Computed values

According to BEEF-vdW, a neutral Sc monovacancy (V(Sc)) (8-fold site) in Sc6SiZn5 (space group Cmmm) (36-atom cell) has a density of states N(E) averaged over approximately EF ± 0.4 eV of 0.795 states/eV per atom.

At the EV93 level, Sn substituting for Ni (Sn(Ni)) in ilmenite nickel titanium oxide (25% Sn) (remark: not the ground state) shows a net spin magnetization integrated over the cell of 5.997 μB and a maximum local spin moment of 1.584 μB.

At the DFT-HSE06 level, P2PdRb2 (space group Cmcm) shows a calculated widest gap in the density of states around EF of 1.820 eV and a calculated occupied-unoccupied gap of 1.820 eV.

At the DFT-PBEsol level, Ni substituting for Cu (Ni(Cu)) in AuCu2Pd5 (space group I4/mmm) (1 in 8) shows a density of states N(E) averaged over approximately EF ± 0.4 eV of 1.024 states/eV per atom, an electron spin polarization in an energy window around EF of -4.75 % and a maximum local spin moment of 0.370 μB.

At the r2SCAN+SOC level, Ta3V2Mo3 (space group Immm) shows a density of states N(E) averaged over approximately EF ± 0.2 eV of 0.821 states/eV per atom.

At the DFT-r2SCAN level, a (010)-oriented surface of FeGaGe (space group Fddd) (4.3 Å film) shows a surface energy of 1.02 J/m2.

At the r2SCAN+D3(BJ) level, GaIn3Se2Te2 (space group Pm) shows a directionally averaged hole effective mass (harmonic mean) of 0.217 mₑ.

According to DFT-HSE06, vanadium substituting for Ti in Cu2Ti (space group Fd-3m) (1 in 8) (remark: doubtful) has a net spin magnetization integrated over the cell of 20.07 μB.

As measured, bulk TaAl (phase not stated) has a band gap of 0 eV (metallic, no gap). According to DFT-HSE06, the (101) surface of TaAl (space group I41/amd) (10.7 Å film) has a calculated bandgap of 0.00 eV.

At the DFT-PBEsol level, a neutral Ba vacancy in BaSrNCl (space group R3m) (28-atom cell) shows a net spin magnetization integrated over the cell of 2 μB and a maximum local spin moment of 0.470 μB.

According to MACE-MPA-0 (machine-learned potential), Fe3MnNi (space group R3m) has a V/N of 11.2 Å³ per atom.

According to DFT-HSE06, a neutral Cr monovacancy (V(Cr)) (6-fold site) in Cr5MgS8 (space group I-4m2) (28-atom cell, from the pure elements) (remark: doubtful: it includes the strain energy of another functional's geometry) has a formation enthalpy of 5.28 eV.

According to DFT-r2SCAN, Br2Cl4KRbZr (space group I-4) (remark: doubtful) has an electron band mass of 2.26 mₑ.

At the vdW-DF2 level, a (110)-oriented surface of GeNiRu2Si2 (space group P4/mmm) (4.2 Å film) (remark: doubtful: it includes the strain energy of another functional's geometry) shows a surface energy of 0.59 J/m2.

According to DFT-r2SCAN, Co4Si3Zn (space group R3) has a density of states N(E) averaged over approximately EF ± 0.4 eV of 0.366 states/eV per atom, an electron spin polarization in an energy window around EF of -25.76 % and a maximum local spin moment of 0.693 μB.

At the DFT-PBEsol level, Mg5PRh6 (space group C2/m) shows a density of states N(E) averaged over approximately EF ± 0.4 eV of 0.386 states/eV per atom.

According to DFT-r2SCAN, AlCo3GaIn2 (space group C2/m) has a net magnetic moment μ of 0.21 μB per atom.

At the HISS+SOC level, a (110) surface slab of OsSbTa (about 13 Å thick (on the ordered crystal's own axes)) shows a valence band maximum below the vacuum level of 4.41 eV.

According to DFT-HSE06, Ga substituting for Pt (Ga(Pt)) (site 3 of 5) in Cu5Pt7 (space group C2) (1 in 21) has a density of states N(E) averaged over approximately EF ± 0.4 eV of 0.525 states/eV per atom.

According to HSE12+SOC, L12 NbRh3 has a calculated bandgap of 0.00 eV.

At the DFT-HSE06 level, Zn substituting for Al (Zn(Al)) in ordered CaGa0.5Al0.5 (space group Cmcm) (1 in 8) (remark: doubtful: it includes the strain energy of another functional's geometry) shows an energy of substitution of 0.09 eV.

At the DFT-HSE06 level, Al2CuPt (space group Fm-3m) shows a density of states N(E) averaged over approximately EF ± 0.4 eV of 0.177 states/eV per atom.

At the DFT-HSE06 level, NiSiTa (space group Pnma) shows a calculated bandgap of 0.00 eV.

At the DFT-r2SCAN level, PdPtS6Si2 (space group Cm) (remark: doubtful: it includes the strain energy of another functional's geometry) shows a ΔEf of -0.65 eV/atom.